Calculated properties

Task: estimate the r2SCAN+rVV10 result for a surface Mo atom (bonded to 10 Mo, and to F of the adsorbate; level with the adsorbate-free surface's top heavy atom; one of 3 alike) beside reacted CF2 (split into CF (on Mo) and F (on Mo)) on bare Mo(110) (coverage 0.89 per nm²) (remark: other products may be lower).
Answer: shortest bond length Mo-Mo 2.67 Å, longest bond length Mo-Mo 3.18 Å and bond length Mo-F (to the adsorbate) 2.29 Å